We ran DFT (r2SCAN) on LaHfIr2Zn (I-4m2, no. 119) and found that its ε_1 at 633 nm is 7.6 and its ε″(633 nm) is 22.

We ran hybrid DFT (HSE06) on KTl2UBr6 (R3, no. 146) and found that its largest absolute integrated magnetization in any U atomic sphere is 2.78 Bohr magnetons.

We ran DFT (r2SCAN) on Sc2Co3Ir (R-3m, no. 166) and found that its CIE 1976 lightness is 81, its CIELAB red-green coordinate a* is 0.00, its CIELAB b* is 0.00 and its CIELAB chroma C* is 1.

When PdAu6Zn (I4/mmm) is calculated with DFT (r2SCAN), the interband contribution to ε_2 at 0.5 eV is 59, the interband contribution to ε_2 at 0.75 eV is 14, the interband contribution to ε_2 at 1 eV is 6.0, the interband contribution to ε_2 at 1.25 eV is 8.2, the interband contribution to ε_2 at 1.5 eV is 8.0 and the interband contribution to ε_2 at 2 eV is 10.